DFT results

[DFT (PBEsol)] fcc Al with Pb in place of Al at its Σ7 (321)[-111] symmetric tilt grain boundary, uniaxial tensile strain along the GB normal at 0 K with fixed transverse dimensions, one lead atom per 0.30 nm² of GB, bicrystal of 52 sites, 4.9 Å wide at its narrowest, 14 Å between GBs (remark: not checked against measurements; the boundary with Pb rearranged before its highest stress): relative change in ideal tensile strength, (σ_max − σ_max(clean GB))/σ_max(clean GB) = -20.8 %